DFT results

otherwise Cl-covered Si(001)-2×1, reaction GaCl3(g) → GaCl2* + Cl* (dissociative adsorption) at the two atoms of one dimer (bare Si and bare Si), 2.36 nm² cell / HSE06-D3(BJ)//r2SCAN+rVV10 with a ωB97M-V cluster correction (remark: not checked against measurements) / adsorption energy before reaction (negative if bound): -1.21 eV / reaction energy (from the separated reactants to the product): -2.52 eV
α-cristobalite SiO2(101) slab terminated by 4.9 single Si–OH groups per nm² of surface, etch step (*O)3SiH + HCl(g) → (*O)3SiCl + H2(g) (HCl replacing H), in-plane cell area of 1.63 nm² / RPBE//r2SCAN+rVV10 (remark: not checked against measurements) / adsorption energy before reaction (negative if bound): -0.17 eV / reaction energy (from the separated reactants to the separated products): -0.68 eV / reaction energy (from the separated reactants to the adsorbed products, before desorption): -0.65 eV / desorption energy of the gaseous product: -0.03 eV